Calculated properties

At the r2SCAN+rVV10 level, La$_{6}$SnP$_{2}$Se$_{3}$ [C2/m] shows a plasma energy of 3.20 eV, a root-mean-square Fermi velocity of 5.78 ×10⁵ m/s, a ρ$_{0}$ × λ of 28.7 ×10⁻¹⁶ Ω m², a ħω_p,min of 3.00 eV, a highest plasma frequency ω$_{p}$ in any direction of 3.31 eV and a figure of merit ρλ along the optimal transport axis of 26.4 ×10⁻¹⁶ Ω m².
According to r2SCAN, Y2CoZnC [P4/mmm] has a plasma energy of 3.13 eV, a root-mean-square Fermi velocity of 3.57 ×10⁵ m/s, a ρ$_{0}$ × λ of 19.1 ×10⁻¹⁶ Ω m², a ħω_p,min of 2.94 eV, a highest plasma frequency ω$_{p}$ in any direction of 3.22 eV and a figure of merit ρλ along the optimal transport axis of 18.6 ×10⁻¹⁶ Ω m².
According to r2SCAN, cerium magnesium phosphide (Ce$_{6}$Mg$_{23}$P) [Fm-3m] has a plasma energy of 1.98 eV, a root-mean-square Fermi velocity of 2.64 ×10⁵ m/s, a ρ$_{0}$ × λ of 38.5 ×10⁻¹⁶ Ω m² and a transport spin polarisation of -5 %.
According to r2SCAN, Sc$_{2}$Ag$_{2}$Al intermetallic [Cmmm] has a plasma energy of 3.83 eV, a root-mean-square Fermi velocity of 3.99 ×10⁵ m/s, a ρ$_{0}$ × λ of 15.1 ×10⁻¹⁶ Ω m², a ħω_p,min of 3.02 eV, a highest plasma frequency ω$_{p}$ in any direction of 4.63 eV and a figure of merit ρλ along the optimal transport axis of 11.7 ×10⁻¹⁶ Ω m².
According to r2SCAN, magnesium nickel germanide (Mg$_{3}$Ni$_{2}$Ge) [Fd-3m] has a plasma energy of 4.22 eV, a root-mean-square Fermi velocity of 4.92 ×10⁵ m/s and a ρ$_{0}$ × λ of 14.2 ×10⁻¹⁶ Ω m².
According to r2SCAN, SrAu$_{2}$Ga$_{5}$ intermetallic [C2/m] has a plasma energy of 4.93 eV, a root-mean-square Fermi velocity of 8.18 ×10⁵ m/s, a ρ$_{0}$ × λ of 17.3 ×10⁻¹⁶ Ω m², a ħω_p,min of 4.56 eV, a highest plasma frequency ω$_{p}$ in any direction of 5.38 eV and a figure of merit ρλ along the optimal transport axis of 15.6 ×10⁻¹⁶ Ω m².
At the r2SCAN level, NbAu$_{3}$Zn$_{2}$ intermetallic [P4/mmm] shows a plasma energy of 6.59 eV, a root-mean-square Fermi velocity of 8.61 ×10⁵ m/s, a ρ$_{0}$ × λ of 10.2 ×10⁻¹⁶ Ω m², a ħω_p,min of 5.03 eV, a highest plasma frequency ω$_{p}$ in any direction of 7.24 eV and a figure of merit ρλ along the optimal transport axis of 8.38 ×10⁻¹⁶ Ω m².
At the r2SCAN level, ScMoC2 [P63/mmc] shows a plasma energy of 4.34 eV, a root-mean-square Fermi velocity of 3.34 ×10⁵ m/s, a ρ$_{0}$ × λ of 9.50 ×10⁻¹⁶ Ω m², a ħω_p,min of 2.88 eV, a highest plasma frequency ω$_{p}$ in any direction of 4.92 eV and a figure of merit ρλ along the optimal transport axis of 7.15 ×10⁻¹⁶ Ω m².
According to r2SCAN, FePt$_{5}$Ag$_{2}$ intermetallic [I4/mmm] has a plasma energy of 4.39 eV, a root-mean-square Fermi velocity of 4.99 ×10⁵ m/s, a ρ$_{0}$ × λ of 16.0 ×10⁻¹⁶ Ω m², a ħω_p,min of 3.81 eV, a highest plasma frequency ω$_{p}$ in any direction of 4.65 eV and a figure of merit ρλ along the optimal transport axis of 14.6 ×10⁻¹⁶ Ω m².
According to r2SCAN, Li5Pd6Sn [Cmmm] has a plasma energy of 5.08 eV, a root-mean-square Fermi velocity of 7.92 ×10⁵ m/s, a ρ$_{0}$ × λ of 16.2 ×10⁻¹⁶ Ω m², a ħω_p,min of 4.67 eV, a highest plasma frequency ω$_{p}$ in any direction of 5.51 eV and a figure of merit ρλ along the optimal transport axis of 14.3 ×10⁻¹⁶ Ω m².
At the r2SCAN level, Sc$_{3}$Ni$_{8}$In intermetallic [R3m] shows a plasma energy of 2.87 eV, a root-mean-square Fermi velocity of 2.27 ×10⁵ m/s, a ρ$_{0}$ × λ of 14.3 ×10⁻¹⁶ Ω m², a ħω_p,min of 2.59 eV, a highest plasma frequency ω$_{p}$ in any direction of 3.00 eV and a figure of merit ρλ along the optimal transport axis of 13.1 ×10⁻¹⁶ Ω m².
According to r2SCAN, Pd$_{2}$PtAg intermetallic [R-3m] has a plasma energy of 6.22 eV, a root-mean-square Fermi velocity of 4.82 ×10⁵ m/s, a ρ$_{0}$ × λ of 7.81 ×10⁻¹⁶ Ω m², a ħω_p,min of 5.08 eV, a highest plasma frequency ω$_{p}$ in any direction of 6.71 eV and a figure of merit ρλ along the optimal transport axis of 6.46 ×10⁻¹⁶ Ω m².
According to r2SCAN, magnesium nickel arsenide (MgNi$_{3}$As$_{2}$) [C2/m] has a plasma energy of 3.70 eV, a root-mean-square Fermi velocity of 3.60 ×10⁵ m/s, a ρ$_{0}$ × λ of 14.5 ×10⁻¹⁶ Ω m², a ħω_p,min of 2.78 eV, a highest plasma frequency ω$_{p}$ in any direction of 4.21 eV and a figure of merit ρλ along the optimal transport axis of 12.1 ×10⁻¹⁶ Ω m².
At the r2SCAN+rVV10 level, 2H-vanadium ditelluride [P6$_{3}$/mmc] shows a plasma energy of 1.68 eV, a root-mean-square Fermi velocity of 2.76 ×10⁵ m/s, a ρ$_{0}$ × λ of 54.7 ×10⁻¹⁶ Ω m², a ħω_p,min of 1.50 eV, a highest plasma frequency ω$_{p}$ in any direction of 1.98 eV and a figure of merit ρλ along the optimal transport axis of 52.6 ×10⁻¹⁶ Ω m².
According to r2SCAN, tantalum molybdenum boride (TaMo$_{2}$B$_{2}$) [P4/mbm] has a plasma energy of 5.04 eV, a root-mean-square Fermi velocity of 4.83 ×10⁵ m/s, a ρ$_{0}$ × λ of 10.4 ×10⁻¹⁶ Ω m², a ħω_p,min of 4.55 eV, a highest plasma frequency ω$_{p}$ in any direction of 5.27 eV and a figure of merit ρλ along the optimal transport axis of 10.3 ×10⁻¹⁶ Ω m².
According to r2SCAN, ScNb$_{2}$Fe$_{9}$ intermetallic [R-3m] has a plasma energy of 2.68 eV, a root-mean-square Fermi velocity of 2.63 ×10⁵ m/s, a ρ$_{0}$ × λ of 19.5 ×10⁻¹⁶ Ω m², a ħω_p,min of 2.16 eV, a highest plasma frequency ω$_{p}$ in any direction of 2.91 eV and a figure of merit ρλ along the optimal transport axis of 16.8 ×10⁻¹⁶ Ω m².
At the r2SCAN level, Fe10GaB3 [Fm-3m] shows a plasma energy of 2.49 eV, a root-mean-square Fermi velocity of 2.47 ×10⁵ m/s, a ρ$_{0}$ × λ of 22.5 ×10⁻¹⁶ Ω m² and a transport spin polarisation of 45 %.
According to r2SCAN, La$_{3}$Cu$_{3}$Ga intermetallic [Cmcm] has a plasma energy of 2.51 eV, a root-mean-square Fermi velocity of 2.49 ×10⁵ m/s, a ρ$_{0}$ × λ of 21.8 ×10⁻¹⁶ Ω m², a ħω_p,min of 2.20 eV, a highest plasma frequency ω$_{p}$ in any direction of 2.84 eV and a figure of merit ρλ along the optimal transport axis of 17.8 ×10⁻¹⁶ Ω m².
According to r2SCAN+rVV10, La6As2PSe3 [C2/m] has a plasma energy of 3.77 eV, a root-mean-square Fermi velocity of 6.26 ×10⁵ m/s, a ρ$_{0}$ × λ of 22.5 ×10⁻¹⁶ Ω m², a ħω_p,min of 3.61 eV, a highest plasma frequency ω$_{p}$ in any direction of 3.86 eV and a figure of merit ρλ along the optimal transport axis of 21.3 ×10⁻¹⁶ Ω m².
According to r2SCAN, Y$_{3}$Pt intermetallic [Cmcm] has a plasma energy of 2.18 eV, a root-mean-square Fermi velocity of 2.20 ×10⁵ m/s, a ρ$_{0}$ × λ of 25.0 ×10⁻¹⁶ Ω m², a ħω_p,min of 1.50 eV, a highest plasma frequency ω$_{p}$ in any direction of 2.60 eV and a figure of merit ρλ along the optimal transport axis of 19.2 ×10⁻¹⁶ Ω m².
At the r2SCAN level, strontium calcium ruthenium silicide (SrCaRu$_{2}$Si$_{4}$) [Pm] shows a plasma energy of 3.69 eV, a root-mean-square Fermi velocity of 5.09 ×10⁵ m/s, a ρ$_{0}$ × λ of 19.2 ×10⁻¹⁶ Ω m², a ħω_p,min of 2.73 eV, a highest plasma frequency ω$_{p}$ in any direction of 4.31 eV and a figure of merit ρλ along the optimal transport axis of 14.9 ×10⁻¹⁶ Ω m².
At the r2SCAN level, yttrium palladium zinc germanide (YPdZnGe$_{2}$) [I-4m2] shows a plasma energy of 4.36 eV, a root-mean-square Fermi velocity of 8.21 ×10⁵ m/s, a ρ$_{0}$ × λ of 21.7 ×10⁻¹⁶ Ω m², a ħω_p,min of 3.87 eV, a highest plasma frequency ω$_{p}$ in any direction of 4.58 eV and a figure of merit ρλ along the optimal transport axis of 20.7 ×10⁻¹⁶ Ω m².
According to r2SCAN, CoNiRh4Ga2 [P4/mmm] has a plasma energy of 4.16 eV, a root-mean-square Fermi velocity of 5.25 ×10⁵ m/s, a ρ$_{0}$ × λ of 24.1 ×10⁻¹⁶ Ω m², a ħω_p,min of 4.09 eV, a highest plasma frequency ω$_{p}$ in any direction of 4.19 eV and a figure of merit ρλ along the optimal transport axis of 23.0 ×10⁻¹⁶ Ω m².
According to r2SCAN, zinc manganese nitride (ZnMn$_{3}$N$_{2}$) [P6$_{3}$/mmc] has a plasma energy of 2.59 eV, a root-mean-square Fermi velocity of 3.07 ×10⁵ m/s, a ρ$_{0}$ × λ of 24.6 ×10⁻¹⁶ Ω m², a ħω_p,min of 2.13 eV, a highest plasma frequency ω$_{p}$ in any direction of 2.79 eV and a figure of merit ρλ along the optimal transport axis of 21.8 ×10⁻¹⁶ Ω m².
According to r2SCAN, Y$_{5}$Ni$_{2}$Au$_{2}$ intermetallic [Cmce] has a plasma energy of 2.08 eV, a root-mean-square Fermi velocity of 2.44 ×10⁵ m/s, a ρ$_{0}$ × λ of 30.6 ×10⁻¹⁶ Ω m², a ħω_p,min of 1.65 eV, a highest plasma frequency ω$_{p}$ in any direction of 2.32 eV and a figure of merit ρλ along the optimal transport axis of 25.7 ×10⁻¹⁶ Ω m².
According to r2SCAN, LaAgAl$_{3}$ intermetallic [I4mm] has a plasma energy of 4.03 eV, a root-mean-square Fermi velocity of 7.17 ×10⁵ m/s, a ρ$_{0}$ × λ of 22.9 ×10⁻¹⁶ Ω m², a ħω_p,min of 3.58 eV, a highest plasma frequency ω$_{p}$ in any direction of 4.24 eV and a figure of merit ρλ along the optimal transport axis of 21.6 ×10⁻¹⁶ Ω m².
At the r2SCAN level, NiIrIn$_{2}$ intermetallic [P4/mmm] shows a plasma energy of 5.08 eV, a root-mean-square Fermi velocity of 7.23 ×10⁵ m/s, a ρ$_{0}$ × λ of 14.4 ×10⁻¹⁶ Ω m², a ħω_p,min of 4.69 eV, a highest plasma frequency ω$_{p}$ in any direction of 5.79 eV and a figure of merit ρλ along the optimal transport axis of 11.9 ×10⁻¹⁶ Ω m².
At the r2SCAN level, LaRh3Pd2 [P6/mmm] shows a plasma energy of 4.62 eV, a root-mean-square Fermi velocity of 4.27 ×10⁵ m/s, a ρ$_{0}$ × λ of 10.7 ×10⁻¹⁶ Ω m², a ħω_p,min of 4.23 eV, a highest plasma frequency ω$_{p}$ in any direction of 4.81 eV and a figure of merit ρλ along the optimal transport axis of 10.5 ×10⁻¹⁶ Ω m².
At the r2SCAN level, LaAu2Al2 [I4/mmm] shows a plasma energy of 5.14 eV, a root-mean-square Fermi velocity of 6.75 ×10⁵ m/s, a ρ$_{0}$ × λ of 13.5 ×10⁻¹⁶ Ω m², a ħω_p,min of 4.14 eV, a highest plasma frequency ω$_{p}$ in any direction of 5.58 eV and a figure of merit ρλ along the optimal transport axis of 11.5 ×10⁻¹⁶ Ω m².
According to r2SCAN+rVV10, Zr$_{3}$SbSe$_{8}$ [R-3m] has a plasma energy of 1.78 eV, a root-mean-square Fermi velocity of 4.26 ×10⁵ m/s, a ρ$_{0}$ × λ of 68.1 ×10⁻¹⁶ Ω m², a ħω_p,min of 0.45 eV, a highest plasma frequency ω$_{p}$ in any direction of 2.16 eV and a figure of merit ρλ along the optimal transport axis of 46.5 ×10⁻¹⁶ Ω m².
At the r2SCAN level, BaAg$_{2}$InSn intermetallic [Imm2] shows a plasma energy of 4.09 eV, a root-mean-square Fermi velocity of 6.03 ×10⁵ m/s, a ρ$_{0}$ × λ of 21.9 ×10⁻¹⁶ Ω m², a ħω_p,min of 3.46 eV, a highest plasma frequency ω$_{p}$ in any direction of 4.46 eV and a figure of merit ρλ along the optimal transport axis of 20.6 ×10⁻¹⁶ Ω m².
According to r2SCAN, Zn$_{11}$Ga$_{17}$Al intermetallic [Cm] has a plasma energy of 4.57 eV, a root-mean-square Fermi velocity of 6.64 ×10⁵ m/s, a ρ$_{0}$ × λ of 16.8 ×10⁻¹⁶ Ω m², a ħω_p,min of 4.39 eV, a highest plasma frequency ω$_{p}$ in any direction of 4.68 eV and a figure of merit ρλ along the optimal transport axis of 16.0 ×10⁻¹⁶ Ω m².